Calculated properties

- Ag in Im-3m: DFT (PBEsol) density of states within about 0.2 eV of the Fermi level 0.279 states/eV per atom, mean Fermi velocity 13.74 10⁵ m/s, elastic constant C11 110.4 GPa, elastic constant C12 121.1 GPa, elastic constant C44 67.62 GPa
- Heusler InCo2Fe: DFT (PBEsol) (remark: doubtful) density of states within about 0.2 eV of the Fermi level 0.330 states/eV per atom, spin polarisation near the Fermi level 26.44 %
- InSb in Fm-3m, on the lattice of InAs: DFT (PBEsol) density of states within about 0.2 eV of the Fermi level 0.499 states/eV per atom, mean Fermi velocity 11.21 10⁵ m/s
- GaAlNSb in R3m: PW91 density of states within about 0.2 eV of the Fermi level 0.413 states/eV per atom, mean Fermi velocity 5.479 10⁵ m/s
- Ti3ZrSi2Ge2 in Pmmm, under an applied pressure of 12 GPa: DFT (PBEsol) density of states within about 0.2 eV of the Fermi level 0.548 states/eV per atom
- WCo2Al in P4/mmm, on the lattice of NbCo2Al: r2SCAN meta-GGA density of states within about 0.2 eV of the Fermi level 0.467 states/eV per atom, mean Fermi velocity 3.909 10⁵ m/s
- NbSbBr in P-6m2: DFT-LDA density of states within about 0.2 eV of the Fermi level 0.692 states/eV per atom
- NiPt3GeSi3 in Pm: r²SCAN+rVV10 density of states within about 0.2 eV of the Fermi level 0.272 states/eV per atom
- B2 AgMg in Pm-3m, +1.5% equibiaxial strain in (111), other strain components zero: vdW-DF-C09 density of states within about 0.2 eV of the Fermi level 0.289 states/eV per atom, mean Fermi velocity 12.96 10⁵ m/s, energy relative to the unstrained cell 4.745 meV/atom, mean in-plane stress, positive in tension 2.645 GPa
- ZnPd2Ti in P4/mmm, +1% equibiaxial strain in (001): DFT (PBEsol) density of states within about 0.2 eV of the Fermi level 0.856 states/eV per atom, mean Fermi velocity 2.921 10⁵ m/s, energy relative to the unstrained cell 1.666 meV/atom, mean in-plane stress, positive in tension 2.509 GPa
- NiPtFeMn in Pmmm, uniaxial [100] strain of +3%, laterally clamped: DFT-LDA density of states within about 0.2 eV of the Fermi level 1.261 states/eV per atom, spin polarisation near the Fermi level -20.39 %, largest spin moment on one atom 3.088 μB
- Sn2Si3C4Ge in R3m, under an applied pressure of 6 GPa: rev-vdW-DF2 density of states within about 0.2 eV of the Fermi level 0.209 states/eV per atom
- B2 RuAl in Pm-3m, +2.4% uniaxial strain along [001], other dimensions held: DFT-LDA density of states within about 0.2 eV of the Fermi level 0.826 states/eV per atom, mean Fermi velocity 5.356 10⁵ m/s
- B2 AlNi in Pm-3m: revPBE density of states within about 0.2 eV of the Fermi level 0.440 states/eV per atom, mean Fermi velocity 7.049 10⁵ m/s
- Ti2ZrTaSi4 in Pm: r2SCAN meta-GGA density of states within about 0.2 eV of the Fermi level 0.426 states/eV per atom
- ordered Ba0.5Sr0.5Ga4 in C2/m, +2% [100] uniaxial strain: DFT (PBE) density of states within about 0.2 eV of the Fermi level 0.249 states/eV per atom, energy relative to the unstrained cell 1.395 meV/atom, uniaxial stress, positive in tension 0.957 GPa
- InCo2ZrSc in Cmmm, under an applied pressure of 7.5 GPa: DFT (PBEsol) density of states within about 0.2 eV of the Fermi level 0.936 states/eV per atom
- AlAg in P-6m2, +2% equibiaxial strain in (0001), other strain components zero: PBE+SOC density of states within about 0.2 eV of the Fermi level 0.262 states/eV per atom, mean Fermi velocity 9.799 10⁵ m/s
- Ir3ZrSi3Ge in Pm: PW91 density of states within about 0.2 eV of the Fermi level 0.317 states/eV per atom
- Cu2AgNi in P2/m: DFT-LDA density of states within about 0.2 eV of the Fermi level 0.541 states/eV per atom, mean Fermi velocity 4.819 10⁵ m/s
- PtRu in P-6m2, -1.5% equibiaxial strain in (11-20): r2SCAN meta-GGA density of states within about 0.2 eV of the Fermi level 1.272 states/eV per atom, mean Fermi velocity 3.761 10⁵ m/s, energy relative to the unstrained cell 9.018 meV/atom, mean in-plane stress, positive in tension -6.396 GPa
- SnSeTe in P3m1: LDA (VWN) density of states within about 0.2 eV of the Fermi level 0.562 states/eV per atom, mean Fermi velocity 7.367 10⁵ m/s
- RuMo in P-6m2, -2.4% equibiaxial strain in (0001): DFT (PBEsol) density of states within about 0.2 eV of the Fermi level 0.789 states/eV per atom, mean Fermi velocity 5.786 10⁵ m/s, energy relative to the unstrained cell 35.69 meV/atom, mean in-plane stress, positive in tension -17.26 GPa
- NbMoRu6 in P4/mmm, +1% biaxial strain in the (001) plane: DFT (PBE) density of states within about 0.2 eV of the Fermi level 1.090 states/eV per atom, energy relative to the unstrained cell 3.396 meV/atom, mean in-plane stress, positive in tension 3.858 GPa
- Hf3ZrC4 in P4/mmm, on the lattice of Hf3TiC4: r²SCAN+SOC density of states within about 0.2 eV of the Fermi level 0.114 states/eV per atom
- GaAgY2 in P4/mmm: DFT (PBE) density of states within about 0.2 eV of the Fermi level 0.679 states/eV per atom, mean Fermi velocity 3.446 10⁵ m/s, shear modulus (Hill average) 31.91 GPa, Young's modulus (Hill average) 82.46 GPa, elastic constant C11 96.70 GPa, elastic constant C12 45.12 GPa
- β-tin Si in I4_1/amd, +2% equibiaxial strain in (001): DFT (PBEsol) density of states within about 0.2 eV of the Fermi level 0.365 states/eV per atom, mean Fermi velocity 12.63 10⁵ m/s, energy relative to the unstrained cell 6.902 meV/atom, mean in-plane stress, positive in tension 3.994 GPa
- hcp V: DFT (PBEsol) density of states within about 0.2 eV of the Fermi level 1.722 states/eV per atom, mean Fermi velocity 3.279 10⁵ m/s
- Ti2NbMoN4 in P3m1: TPSS density of states within about 0.2 eV of the Fermi level 0.641 states/eV per atom
- NbTaC in P3m1: r2SCAN meta-GGA density of states within about 0.2 eV of the Fermi level 0.243 states/eV per atom, mean Fermi velocity 4.003 10⁵ m/s
- B2 IrZr: LAK (remark: doubtful) density of states within about 0.2 eV of the Fermi level 1.006 states/eV per atom, mean Fermi velocity 5.139 10⁵ m/s
- fluorite-type Ga2Pt: rev-vdW-DF2 density of states within about 0.2 eV of the Fermi level 0.434 states/eV per atom, mean Fermi velocity 9.431 10⁵ m/s